Calculated properties

With r2SCAN+U, we obtain for monoclinic Cu2MnSnO4 (C2/m) a largest site-resolved magnetic moment of 4.24 μB, a μ_0M_s of 0.00 T and a lowest energy among non-FM spin configurations, referenced to FM of -6 meV per magnetic atom.
With DFT-r2SCAN, we obtain for cubic YMgNi4 (F-43m) (remark: the magnetic order is undecided) a largest site-resolved magnetic moment of 0.16 μB, a μ_0M_s of 0.07 T, a Fermi-level spin polarization magnitude of 26 % and a lowest energy among non-FM spin configurations, referenced to FM of 1 meV per magnetic atom.